intermediate of the gas-phase reaction HfCl4 + Si(OH)3(Si(OH)3) → Hf(Si(OH)3)Cl3 + SiCl(OH)3, singlet, whose only reacting bonds are the old Si-Si and the new Si-Cl, off the path; second reactant: a molecular model of an oxygen vacancy, which is an Si-Si bond; surface modeled: silica by ωB97M-V//ωB97X-D3(BJ) (remark: not checked against measurements) → enthalpy change from the free reactants at 298 K -109.6 kJ/mol
reactant complex of the gas-phase ligand exchange Ti(CH3)Cl3 + Al(N(CH3)2)3 → Ti(N(CH3)2)(CH3)Cl2 + Al(N(CH3)2)2Cl, in the singlet electronic state by PW6B95-D3(BJ)//ωB97X-D3(BJ) (remark: not checked against measurements) → enthalpy change from the free reactants at 298 K -84.8 kJ/mol
reactant complex of the gas-phase abstraction Sc(acac)3 + CH3 → Sc(CH3C(O)CHC(CH2)O)(acac)2 + CH4, doublet; acac: acetylacetonate by PBE0-D3(BJ)//ωB97X-D3(BJ) (remark: not checked against measurements) → enthalpy change from the free reactants at 298 K -9.3 kJ/mol
pre-reaction complex of the gas-phase protolysis Si(OCH₃)₄ + HCOOH → Si(OCH₃)₃(OCHO) + CH₃OH, in the singlet electronic state by ωB97M-V//ωB97X-D3(BJ) (remark: not checked against measurements) → enthalpy change from the free reactants at 298 K -35.8 kJ/mol
complex of MoO(SiHCl₂)Cl₂ with HCl resulting from gas-phase silyl group transfer between MoOCl₃ and SiH₂Cl₂, doublet state by r2SCAN-D4//ωB97X-D3(BJ) (remark: not checked against measurements) → enthalpy change from the free reactants at 298 K 51.4 kJ/mol
product complex of the gas-phase abstraction Ru(PhEt)(chd) + F → Ru(cyclo[CH2CHCHCHCHCH])(PhEt) + HF, doublet; PhEt: ethylbenzene, chd: 1,3-cyclohexadiene by PW6B95-D3(BJ)//ωB97X-D3(BJ) (remark: not checked against measurements) → enthalpy change from the free reactants at 298 K -243.4 kJ/mol
intermediate of the gas-phase ligand exchange Rh(EtCp)(CO)2 + AlCl3 → RhCl(CO)2 + Al(EtCp)Cl2, singlet, with both the reactant and the product bonds by PW6B95-D3(BJ)//ωB97X-D3(BJ) (remark: not checked against measurements) → enthalpy change from the free reactants at 298 K -31.7 kJ/mol
gas-phase YCl₃···SiH₂Cl₂ adduct formed prior to ligand exchange to YHCl₂ and SiHCl₃, in the singlet electronic state by ωB97M-V//ωB97X-D3(BJ) (remark: not checked against measurements) → enthalpy change from the free reactants at 298 K -63.2 kJ/mol